Computed values

Calculations on Na₂Y₁₄RhO₁₄I₁₄Br₅ (P1̄) with DFT-r2SCAN yield a bulk modulus of 31 GPa.
With DFT-r2SCAN, we obtain for Mg₅Pd₆Bi (P4/mmm) a bulk modulus of 103 GPa.
Calculations on Gd8AgGa7O24 (P1) with DFT-r2SCAN yield a bulk modulus of 185 GPa.
With DFT-r2SCAN, we obtain for barium aluminum niobate (P3̄m1) a bulk modulus of 155 GPa.
Calculations on ScTa40Sb8Se8 (P4/mmm) with DFT-r2SCAN yield a bulk modulus of 77 GPa.
With DFT-r2SCAN, we obtain for MgCoGa₂ (P2₁/c) a bulk modulus of 98 GPa.
With r2SCAN+U, we obtain for K₇CuTa₈O₂₄ (P4mm) a bulk modulus of 184 GPa.
Calculations on CsLaZnTe₃ (Cmcm) with r2SCAN+rVV10 yield a bulk modulus of 20 GPa.